Simulation summary

formula	symmetry	case	method	γ_surf [J/m2]
(11-20) Ni2Pt2Co surface	R3m, No. 160	9.2 Å thick film	MACE-MPA-0 (machine-learned potential)	2.14